* (112̄0)-cut slab of B4 (wurtzite, P63mc) GaN with 8 cationic layers and vacuum on both sides, bare: r2SCAN+rVV10 (remark: not checked against measurements) surface stress along the 5.19 Å cell edge (tensile positive) -0.81 N/m, surface stress component perpendicular to the 5.19 Å axis (positive in tension) -0.72 N/m, absolute shear surface stress along the 5.19 Å lattice vector 0.00 N/m